| crystal | symmetry | functional | result |
|---|---|---|---|
| FeGeAsO | #26 | hybrid DFT (HSE06) | calculated band gap 0.00 eV |
| Ca$_{8}$As$_{5}$H | #82 | r2SCAN+rVV10 | electron density of states mass 3.7 m_e; effective density of conduction states at 300 K 1.8e+20 per cm³; distance to the next conduction band 0.16 eV; hole mass 0.84 m_e; hole density of states mass 1.6 m_e; effective density of valence states at 300 K 5.1e+19 per cm³ |
| Ti$_{3}$NbN$_{4}$ | #221 | DFT (r2SCAN) | absorption of a small sphere in water (400 to 700 nm) 49 μm²/μm³; absorption of a small sphere in water (700 to 1350 nm) 1.1 μm²/μm³ |
| Te$_{6}$O$_{11}$Br$_{2}$ | #63 | r2SCAN+rVV10 | formation energy -1.04 eV/atom |
| NaPb$_{2}$CrCl$_{8}$ | #10 | hybrid DFT (HSE06) | calculated band gap 2.98 eV |
| Y$_{3}$TiFe$_{8}$ | #160 | DFT (r2SCAN) | site moments (Ti) -1.65 μB |
| Sc$_{4}$Ir$_{3}$Ag | #123 | DFT (r2SCAN) | nearest neighbours (Sc–Ir) 2.76 Å; nearest neighbours (Sc–Ag) 3.00 Å |
| CsCuHgCl$_{4}$ | #11 | r2SCAN+rVV10 | nearest neighbours (Cu–Cl) 2.24 Å; nearest neighbours (Hg–Cl) 2.42 Å; nearest neighbours (Cs–Cl) 3.33 Å |
| LiHg2I | Cmcm | r2SCAN+rVV10 | nearest neighbours (Li–I) 2.85 Å; nearest neighbours (Hg–Hg) 2.97 Å |
| tetragonal CeBi2O4Te | #123 | r2SCAN+U | colour CIELAB (L*) 64; colour CIELAB (a*) 3; colour CIELAB (b*) -6; colour CIELAB (C*) 7 |
| Y6CO2N2 | C2/m | DFT (r2SCAN) | volume 16.3 Å³/atom |
| PaMoO$_{5}$ | #15 | DFT (r2SCAN) | nearest neighbours (Mo–O) 1.94 Å; nearest neighbours (Pa–O) 2.03 Å |
| Ag$_{3}$Sc$_{3}$SnSe$_{8}$ | #166 | DFT (r2SCAN) | absorption of a small sphere in water (400 to 700 nm) 5.4 μm²/μm³; absorption of a small sphere in water (700 to 1350 nm) 0.80 μm²/μm³ |
| Ca$_{2}$FePtO$_{6}$ | #14 | r2SCAN+U | elastic constant (C46) -4.6 GPa |
| Hf$_{2}$Zr$_{2}$Al$_{3}$ | #191 | DFT (r2SCAN) | formation energy -0.46 eV/atom |
| K$_{3}$TmV$_{2}$O$_{8}$ | #164 | DFT (r2SCAN) | bulk over shear modulus 1.79; longitudinal sound speed 4.85 km/s; transverse sound speed 2.75 km/s; mean sound speed 3.06 km/s; Debye temperature 361 K; minimum lattice thermal conductivity 0.91 W/(m K) |